Simulation summary

In experiments on Zn2SnO4 (Fd-3m), the electron mass is 0.23 m_e. r²SCAN predicts that inverse spinel Zn<sub>2</sub>SnO<sub>4</sub> (P4<sub>1</sub>22) has a m<sub>n</sub>* parallel to the (001) plane of 0.25 m_0 and an electron effective mass along c of 0.25 m_0.
r²SCAN predicts that Ce2Fe17C3 (R-3m) has a total magnetic moment per atom of 1.88 μB/atom.
r²SCAN gives HfCo<sub>2</sub>Si<sub>2</sub> (I4/mmm) an average interband dielectric loss factor ε″ over the 800–2500 nm band of 28.
r²SCAN gives Tm<sub>2</sub>Ni<sub>3</sub>Si<sub>5</sub> (Ibam) a C<sub>44</sub> of 99.2 GPa, a C<sub>55</sub> of 81.6 GPa and a C<sub>66</sub> of 104 GPa.
r2SCAN+rVV10 predicts that Ac<sub>2</sub>GeI<sub>2</sub> (R-3m) has a ΔE(VB1–VB2) of 0.00 eV.
r²SCAN predicts that TiVMo4 (C2/m) has an ε<sub>2</sub> at 3 eV excluding the intraband (Drude) term of 21 and an ε<sub>2</sub> at 5 eV excluding the intraband (Drude) term of 16.
r2SCAN+U predicts that Cd<sub>6</sub>FeO<sub>8</sub> (I4/mmm) has an electric field gradient (EFG) V<sub>zz</sub> at iron nuclei of -0.30 ×10²¹ V/m² and an EFG asymmetry parameter η at the Fe site of 0.00.
r2SCAN+U predicts that MnRhO4 (I41md) has a plasma energy ħω_p of 1.17 eV, a √⟨v_F²⟩ of 2.09 ×10⁵ m/s, a product of electrical resistivity ρ and carrier mean free path λ of 79.7 ×10⁻¹⁶ Ω m², a minimum plasma frequency of 0.92 eV, a max. plasma freq. of 1.28 eV and a ρλ product along the best axis of 69.1 ×10⁻¹⁶ Ω m².